DFT results

Within HSE06, Fe2AgGa3 in P4/mmm (remark: doubtful: it relaxed to a cell whose proportions differ from the given one's by over 8%) is found to have a min. optical phonon freq. at Γ (imag. as negative) of 48.08 1/cm.
Cs3TaS4 in I-42m was studied in rSCAN, where its computed minimum direct band gap equals 3.026 eV.
Os3O6Br5Cl in Fmm2 (+2% uniaxial strain along [100]) was studied in r2SCAN+rVV10, where its computed band gap equals 0.00 eV.
Within HSE06, AlTeS in P2_1/c (+1.5% shear strain between [010] and [001]) (remark: doubtful) is found to have a density of states N(E) averaged over approximately EF ± 0.4 eV of 0.175 states/eV per atom.